## MnPt2Cu6(100) slab (space group No. 12), slab thickness = 10.5 Å
HSEsol results
remark: not the ground state
workfunction: 4.20 eV

## zincblende CdS
AFQMC results
cohesive energy: 2.863 eV/atom
lab value: CdS (P63mc): cohesive energy = 2.84 eV per atom (heats of formation)